DFT results

scalar-relativistic MP2 gives an isolated Se⁰–Bi⁰ atom pair (lowest electronic state found, relative to the separate atoms) (remark: not checked against measurements) an interaction energy (0.8 Å apart) of 648.0 eV, an interaction energy (0.9 Å apart) of 398.8 eV and an interaction energy (1 Å apart) of 249.5 eV.